{"compound": "Y-Ag-In compound Y3Ag2In", "space_group": "P4/mmm", "method": "GGA-PBEsol", "incompressibility [GPa]": 71}
{"compound": "Ca-In-Ga compound Ca2In8Ga", "space_group": "Cmmm", "system": "Ge_In (site 3 of 3), 1 out of 24", "method": "N12", "mean density of states in a window of roughly ±0.4 eV centred on EF [states/eV per atom]": 0.463}
{"compound": "Y3Au2Zn", "space_group": "P4/mmm", "system": "(110) surface, 7.5 Å film", "method": "MGGAC", "remark": "doubtful", "mean density of states in a window of roughly ±0.2 eV centred on EF [states/eV per atom]": 0.949}
{"compound": "Sc8As4S3", "space_group": "C2/m", "system": "V_Sc (q = 0) (next to 2 As and 3 S), 30-atom supercell, referenced to the pure elements", "method": "HSE06", "remark": "doubtful: it includes the strain energy of another functional's geometry", "energy of formation [eV]": 2.0}
{"compound": "Pd4Ag3", "system": "(101) film, about 8 Å thick ({771} on the underlying cubic axes)", "method": "r²SCAN", "mean density of states in a window of roughly ±0.2 eV centred on EF [states/eV per atom]": 0.793}
{"compound": "Hf-Nb-Mn-Co compound HfNbMnCo", "space_group": "F-43m", "system": "(110) facet, 6.5 Å thick film", "method": "optB88-vdW", "remark": "doubtful", "work function Φ [eV]": 4.0}
{"compound": "Cd2SeTe", "space_group": "Cm", "system": "(010) surface, 4.5 Å film", "method": "HISS", "ionization potential (IP) [eV]": 6.5}
{"compound": "Fe-Co compound FeCo4", "space_group": "I4/m", "method": "HSE06", "magnetic moment [μB per atom]": 2.2, "measured": "Fe0.2Co0.8 (alloy): saturation moment per atom = 1.95 μB"}
{"compound": "Hf4AuC2P", "space_group": "P-6m2", "system": "(11-20) surface, 5.0 Å film", "method": "HSE06", "mean density of states in a window of roughly ±0.2 eV centred on EF [states/eV per atom]": 0.437}
{"compound": "titanium nickel tin sulfide TiNiSnS3", "space_group": "P21/m", "system": "nanosheet, 1-layer", "method": "rVV10", "work function Φ [eV]": 4.1}
{"compound": "Mo2VO6", "space_group": "P42/mnm", "system": "(001) surface, 8.3 Å film", "method": "r²SCAN", "remark": "doubtful: the cell's symmetry or starting geometry may have kept it from a lower structure", "E_surf [J/m2]": 1.4}
{"compound": "scandium aluminum nitride ScAl5N6", "space_group": "P3m1", "system": "N_i (q = 0), 48-atom supercell, referenced to the pure elements", "method": "r2SCAN+D3(BJ)", "energy of formation [eV]": 3.5}
{"compound": "V-Al-Sn compound V6AlSn", "space_group": "Pm-3", "system": "Zn_Al, 1 out of 4", "method": "PET-OMat-S (machine-learned potential)", "substitution energy E_sub [eV]": 0.9}
{"compound": "Zr-Ga-Al compound ZrGaAl2", "space_group": "P4/mmm", "system": "Zr_i (q = 0), calculated in a cell of 32 atoms", "method": "LAK", "mean density of states in a window of roughly ±0.4 eV centred on EF [states/eV per atom]": 0.413}
{"compound": "Fe-Co-Pt-Ni compound Fe3Co2Pt4Ni", "space_group": "Pmm2", "system": "(110) facet, 6.4 Å thick film", "method": "HSE12s", "magnetic moment [μB per atom]": 1.7}
{"compound": "La6CO5", "space_group": "C2/m", "system": "(010) facet, 16.4 Å thick film", "method": "WC", "work function Φ [eV]": 0.9}